DFT results

Within ωB97M-V/SMD//B3LYP-D4, the intermediate in the aqueous cleavage of the Si-O bond of Si(OH)-O at a corner of the cube Si8O12, whose other corners bear H (a cluster model of SiO2) by OH⁻ (3 further explicit waters, etchant at 1 mol/L, associative path; at this point: adduct) is found to have a Si-O WBO (bond to leaving group) of 0.54, an intrinsic atomic orbital (IAO) charge on the Si center of 1.87 e and an IAO charge on the leaving O of -1.01 e. Within ωB97M-V/SMD//B3LYP-D4, the intermediate in the aqueous cleavage of the Si-O bond of Si(OSiH3)F2-OSiH3 (a cluster model of SiO2) by OH⁻ with N(CH3)4⁺ (3 further explicit waters, etchant at 1 mol/L, its parts already together, associative path; at this point: adduct) is found to have a Si-O WBO (bond to leaving group) of 0.68, an intrinsic atomic orbital (IAO) charge on the Si center of 1.93 e and an IAO charge on the leaving O of -1.02 e. Within ωB97M-V/SMD//B3LYP-D4, the second intermediate in the aqueous cleavage of the Si-O bond of Si(OH)3-OZr(OH)3 (a cluster model of a silicate of Zr) by water (helped by H3PO4) (3 further explicit waters, etchant at 1 mol/L, associative path; at this point: adduct) is found to have a Si-O WBO (bond to leaving group) of 0.60, an intrinsic atomic orbital (IAO) charge on the Si center of 1.87 e and an IAO charge on the leaving O of -0.85 e. the first transition state in the aqueous cleavage of the Si-O bond of Si(OSiH3)3-OSiH3 (a cluster model of SiO2) by F⁻ (3 further explicit waters, etchant at 1 mol/L, associative path; at this point: Si-F forms) was studied in ωB97M-V/SMD//B3LYP-D4, where its Si-O WBO (bond to leaving group) equals 0.67, its intrinsic atomic orbital (IAO) charge on the Si center equals 1.89 e, its IAO charge on the leaving O equals -1.02 e and its Si-F Wiberg bond order (forming bond) equals 0.16. Within ωB97M-V/SMD//B3LYP-D4, the intermediate in the aqueous cleavage of the Si-O bond of Si(CH3)(OH)2-OSiH3 (a cluster model of a low-k organosilicate) by water (3 further explicit waters, in pure water, associative path; at this point: adduct) is found to have a Si-O WBO (bond to leaving group) of 0.53, an intrinsic atomic orbital (IAO) charge on the Si center of 1.76 e and an IAO charge on the leaving O of -1.05 e. Within ωB97M-V/SMD//B3LYP-D4, the first transition state in the aqueous cleavage of the Si-O bond of SiH-O at a corner of the cage Si4O6, whose other corners bear H (a cluster model of hydrogen silsesquioxane) by H3PO4 (3 further explicit waters, etchant at 1 mol/L, associative path; at this point: Si-O forms) is found to have a Si-O WBO (bond to leaving group) of 0.68, an intrinsic atomic orbital (IAO) charge on the Si center of 1.59 e, an IAO charge on the leaving O of -1.01 e and a Si-O Wiberg bond order (forming bond) of 0.26. the fifth transition state in the aqueous cleavage of the Si-O bond of SiF3-OAs(OH)2 (a cluster model of arsenic-doped oxide) by HF (3 further explicit waters, etchant at 1 mol/L, associative path; at this point: Si-O breaks) was studied in ωB97M-V/SMD//B3LYP-D4, where its Si-O WBO (bond to leaving group) equals 0.09, its intrinsic atomic orbital (IAO) charge on the Si center equals 2.03 e and its IAO charge on the leaving O equals -0.81 e. Within ωB97M-V/SMD//B3LYP-D4, the first transition state in the aqueous cleavage of the Si-O bond of Si(OH)2-O in the ring Si(OH)2O(Si(OH)2O) (a cluster model of strained SiO2) by acid hydrolysis with H3O⁺ (3 further explicit waters, etchant at 1 mol/L, associative path; at this point: Si-O forms) is found to have a Si-O WBO (bond to leaving group) of 0.67, an intrinsic atomic orbital (IAO) charge on the Si center of 1.95 e, an IAO charge on the leaving O of -1.05 e and a Si-O Wiberg bond order (forming bond) of 0.06.